DFT results

According to r2SCAN+rVV10, Ge(111) bearing one H per top Ge atom, following adsorption of 4.8 HCl per nm² (1.25 nm² cell) (remark: a rebuilt layer, which a real surface needn't reach) has a number of broken back bonds in the cell of 9.
At the r2SCAN+rVV10 level, N/Si(100), coverage 13.5 N nm⁻², adsorbed on the clean p(2×2) buckled-dimer reconstruction (1.18 nm² cell) (remark: a rebuilt layer, which a real surface needn't reach) shows a number of broken back bonds in the cell of 22.
According to r2SCAN+rVV10, the (0001) surface of AlN, three quarters of its topmost aluminum atoms capped by OH and the remainder by H2O, following adsorption of 8.0 HF per square nanometer (1.00 nm² cell) (remark: a rebuilt layer, which a real surface needn't reach; the polar slab has an unscreened field; the starting surface has a lower form) has a number of broken back bonds in the cell of 6.
At the r2SCAN+rVV10 level, β-Si3N4(0001), bare and rearranged, with 2.7 groups of 2 N per nm² each exchanged for 3 O (1.50 nm² cell) (remark: a rebuilt layer, which a real surface needn't reach) shows a number of broken back bonds in the cell of 5.